First-principles data

According to r²SCAN+rVV10, As<sub>3</sub>Se<sub>4</sub> (C2/m) has a mass density of 5.54 g cm⁻³, a formation energy with respect to competing phases of 123 meV atom⁻¹, a cohesive energy of the solid of 2.86 eV/atom and an electronic density of states at the Fermi level N(E<sub>F</sub>) of 0.23 per eV per atom. At the GGA-PBEsol level, W3Re2C2N (P-6m2) shows a volume per atom of 11.3 A^3/atom. According to r²SCAN, AlAs (Pbam) has a compression modulus of 70 GPa. In experiments on AlAs (zincblende, F-43m), the bulk modulus is 77 GPa. At the r²SCAN level, NiAs-type NiTe (P6<sub>3</sub>/mmc) shows a computed VBM–CBM gap of 0.00 eV.